the reaction CH2CHC(CCH)CHC* + O* → CHCHC(CCH)CHC* + OH* on Ru(10-15) by rev-vdW-DF2 (remark: this method missed its lab check) → activation barrier from the separately adsorbed reactants 1.73 eV
the reaction MoO2(CH3)Br* + H* → MoO2Br* + CH4* on Mo(110) by optB88-vdW//rev-vdW-DF2 (remark: the same calculation in rev-vdW-DF2 missed its lab check; only an estimate, as no saddle converged) → activation barrier from the separately adsorbed reactants 1.61 eV